formula	space group	functional	average distance from Pt to its 13 nearest neighbors [Å]
CoPtAl2	P21	PBEsol	2.719